Simulation summary

compound, symmetry, case, method, remark, electron affinity (EA) [eV]
rhombohedral GeSb2S2Te2, No. 160, "atomically thin sheet, 2 layers", LDA, doubtful, 5.24
gold indium selenide AuInSe2, -, atomically thin sheet, PBE, doubtful, 4.53